First-principles data

Hf2Au3 in I4/mmm / PET-OMat-S (machine-learned potential) / bulk modulus 144 GPa
Ni2PtF8 in C2/m / MACE-MPA-0 (machine-learned potential) (remark: not the ground state) / bulk modulus 70 GPa
Ba2AgAuAs2 in P-6m2 / DFT (PBEsol) / bulk modulus 56 GPa
Ca2Cu3Al in P63/mmc / DFT (PBEsol) / bulk modulus 69 GPa
Ag5Cu2 in R-3m / EAM (force field) / bulk modulus 110 GPa
Na2MgCoF6 in R3 / CAM-B3LYP / bulk modulus 81 GPa
ScZr2P in Cmcm / PET-MAD-S 1.6 (machine-learned potential) / bulk modulus 87 GPa
ordered MgS0.5Te0.5 in I-42d / PET-OMat-S (machine-learned potential) / bulk modulus 45 GPa
Rb2TiBr2Cl4 in I4/mmm / r2SCAN meta-GGA / bulk modulus 15 GPa
ZrNiCuAl in F-43m / PET-OMat-S (machine-learned potential) / bulk modulus 138 GPa
Zr2ZnIn in P4/mmm / PET-MAD-S 1.6 (machine-learned potential) / bulk modulus 91 GPa
La10ZnAgPb6 in P-31m / SevenNet-0 (machine-learned potential) / bulk modulus 43 GPa